DFT results

Formula	Case	Functional	Remark	Result
a Ge dangling bond (backed by two Ge and one O) near the interface of HfO2 on Ge(001)	0.4 Å into the Ge from interface 2, the lower (001) face of Ge against HfO2, total charge 0, reaction: Ge-H → bare Ge + H in a nearby bond	r²SCAN + transition-state theory with a kT/h prefactor	one path at one site in one model; not checked against measurements	log10 of the zero-point-corrected forward rate per second (at 125 °C) -7.5; log10 of the zero-point-corrected forward rate per second (at 400 °C) 1.1; log10 of the zero-point-corrected reverse rate per second (at 125 °C) 6.9; log10 of the zero-point-corrected reverse rate per second (at 400 °C) 9.6
silicon dangling bond with two O back-bonds and one Si back-bond near the SiO$_2$/Si(001) interface (model no. 2)	0.9 Å into the amorphous SiO2 from interface 1, total charge 0, reaction: Si-H + H2S → Si-SH + H2	HISS + transition-state theory with a kT/h prefactor	one path at one site in one model; not checked against measurements	log10 of the zero-point-corrected forward rate per second (at 125 °C) -10.6; log10 of the zero-point-corrected forward rate per second (at 400 °C) -0.7; log10 of the zero-point-corrected reverse rate per second (at 125 °C) -5.6; log10 of the zero-point-corrected reverse rate per second (at 400 °C) 2.2
Si₂Ge≡Si• centre near the interface of SiO$_2$ on Si$_{0.5}$Ge$_{0.5}$(001) pseudomorphically strained to Si	0.8 Å into the Si0.5Ge0.5 from interface 2, total charge 0, reaction: Si• + HCl → Si-Cl + H	r²SCAN + transition-state theory with a kT/h prefactor	one path at one site in one model; a route with other bond changes is lower; the released atom ends up bonded, not free; more than one step, with one saddle converged; not checked against measurements	log10 of the zero-point-corrected forward rate per second (at 125 °C) 9.2; log10 of the zero-point-corrected forward rate per second (at 400 °C) 10.9; log10 of the zero-point-corrected reverse rate per second (at 125 °C) -3.5; log10 of the zero-point-corrected reverse rate per second (at 400 °C) 3.4
non-defective Al-O bond near the Al$_2$O$_3$-on-InAs(001) interface (In-terminated)	2.4 Å into the amorphous Al2O3 from interface 1, the upper cation-terminated (001) face of InAs against Al2O3, total charge 0, reaction: among the atoms of Al-O + H2, a step that breaks O-Al, O-Al, Al-O, Al-O, Al-O, Al-O and H-H and forms In-H, Al-O, Al-O, O-Al and O-H	r²SCAN+rVV10 + transition-state theory with a kT/h prefactor	one path at one site in one model; a more direct path may be much lower; HSE06 and r2SCAN have different tops; not checked against measurements	log10 of the zero-point-corrected forward rate per second (at 125 °C) -0.3; log10 of the zero-point-corrected forward rate per second (at 400 °C) 5.3; log10 of the zero-point-corrected reverse rate per second (at 125 °C) 2.7; log10 of the zero-point-corrected reverse rate per second (at 400 °C) 7.1
Si dangling bond back-bonded to three Si atoms near the HfO$_2$/Si(001) interface	0.7 Å into the Si from interface 2, the lower (001) face of Si against HfO2, total charge 0, reaction: Si-H + H2O → Si-OH + H2	HISS + transition-state theory with a kT/h prefactor	one path at one site in one model; an end point may not be fully relaxed; more than one step, with one saddle converged; not checked against measurements	log10 of the zero-point-corrected forward rate per second (at 125 °C) 2.3; log10 of the zero-point-corrected forward rate per second (at 400 °C) 6.9
near-interface trivalent germanium (two Ge back bonds, one O back bond), GeO$_2$ on Ge(001)	0.9 Å into the Ge from interface 1, total charge -1, reaction: Ge-H → bare Ge + H in a nearby bond	r²SCAN + transition-state theory with a kT/h prefactor	one path at one site in one model; more than one step, with one saddle converged; a carrier stays in the bands, so the reacting atoms have another charge; not checked against measurements	log10 of the zero-point-corrected forward rate per second (at 125 °C) -10.5; log10 of the zero-point-corrected forward rate per second (at 400 °C) -0.7; log10 of the zero-point-corrected reverse rate per second (at 125 °C) 4.9; log10 of the zero-point-corrected reverse rate per second (at 400 °C) 8.4
intact Hf–O bond close to the HfSiO$_4$/Si(001) interface	1.4 Å into the amorphous HfSiO4 from interface 1, the upper (001) face of Si against HfSiO4, total charge 0, reaction: Hf-O + H2O → Hf-OH + H-O	r²SCAN + transition-state theory with a kT/h prefactor	one path at one site in one model; the bonds that change differ from those named; not checked against measurements	log10 of the zero-point-corrected forward rate per second (at 125 °C) -8.8; log10 of the zero-point-corrected forward rate per second (at 400 °C) 0.3; log10 of the zero-point-corrected reverse rate per second (at 125 °C) 6.8; log10 of the zero-point-corrected reverse rate per second (at 400 °C) 9.5
Ge dangling bond back-bonded to three Ge atoms near the SiO$_2$/Ge(001) interface	1.1 Å into the Ge from interface 2, total charge +1, reaction: Ge-H + H in a bond of the channel → bare Ge + H2	HISS + transition-state theory with a kT/h prefactor	one path at one site in one model; not checked against measurements	log10 of the zero-point-corrected forward rate per second (at 125 °C) 0.4; log10 of the zero-point-corrected forward rate per second (at 400 °C) 5.7